DFT results

Pd8Rh(100) (I4/mmm, tetragonal), 8.2 Å thick by r²SCAN+SOC => work function Φ 4.8 eV
PdLa2O2(100) (I4/mmm, tetragonal), 9.9 Å thick by r²SCAN => work function Φ 2.6 eV
InCuAuTi(110) (F-43m, cubic), 4.5 Å thick by GGA-PBEsol => work function Φ 4.4 eV
VB3(001) (C2/m, monoclinic), 16.5 Å thick by DFT-LDA => work function Φ 4.7 eV
Al6CoGe2(10-10) (P-62m, hexagonal), 17.2 Å thick by HISS => work function Φ 3.9 eV
AgZrMg(101) (P4/nmm, tetragonal), 12.6 Å thick by rMS-RPBEl => work function Φ 3.3 eV
IrKS2(11-20) (R3m, rhombohedral), 5.5 Å thick by GGA-PBEsol => work function Φ 3.5 eV
Co3Fe2Ge(10-10) (P-3m1, trigonal), 3.4 Å thick by GGA-PBEsol => work function Φ 4.2 eV
Zr3HfCN3(110) (P4mm, tetragonal), 11.4 Å thick by GGA-PBEsol => work function Φ 2.6 eV
In3Rh2Ir(010) (Cmmm, orthorhombic), 19.7 Å thick by r²SCAN+SOC => work function Φ 4.7 eV
Cr6ScGe6(10-11) (P6/mmm, hexagonal), 11.5 Å thick by r²SCAN+rVV10 (remark: doubtful: the cells may be in different spin or electronic states, so their differences needn't come from the stated change) => work function Φ 4.7 eV
NiNb(110) (P4/mmm, tetragonal), 13.4 Å thick by HSE12s => work function Φ 4.0 eV
GaAuNi2, (100) film, about 9 Å thick, orientation given in the ordered crystal's axes, with cobalt in place of the outermost nickel by HSE (remark: doubtful) => work function Φ 4.0 eV
AsTe2, (0001) film, about 11 Å thick, with S for the outermost Te by r²SCAN => work function Φ 5.7 eV
Ti3Sb(101) (I4/mcm, tetragonal), 9.3 Å thick by HISS => work function Φ 3.6 eV
Al3CoRhIr(110) (P4mm, tetragonal), 6.2 Å thick by r²SCAN+rVV10 => work function Φ 5.0 eV
Ca4Ag2Ga (R-3m), (10-11) surface, 13.1 Å film by r²SCAN => work function Φ 2.7 eV
Ti3In (Pm-3m), (111) surface, 4.7 Å film by r²SCAN => work function Φ 4.3 eV
AlNi2P(010) (P21/c, monoclinic), 10.9 Å thick by GGA-PBEsol => work function Φ 4.8 eV
Rh2Ti, (010) film, film thickness ~8 Å by HISS => work function Φ 4.2 eV
Pd8As2P (C2/m), (100) surface, 20.2 Å film by GGA-PBEsol => work function Φ 4.8 eV
TlSr(110) (Pm-3m, cubic), 11.4 Å thick by r²SCAN+D3(BJ) => work function Φ 2.9 eV
AlIn5As3Sb3(110) (Amm2, orthorhombic), 8.2 Å thick by TM => work function Φ 4.1 eV
CuIr2Sc3(110) (P4/mmm, tetragonal), 4.4 Å thick by r²SCAN => work function Φ 3.6 eV